DFT results

* c-BN, vacancy–magnesium complex (V_B–Mg_B), charge -1, spin 1/2, about C1 symmetry, nucleus: B with 4 N at 1.51 to 1.58 Å, 1.51 Å from the atom with the most spin: r2SCAN on HSE06 geometries (remark: the ground state is unsure) e²qQ/h for ¹¹B -0.58 MHz, net spin within the atom's Voronoi cell -0.008 electrons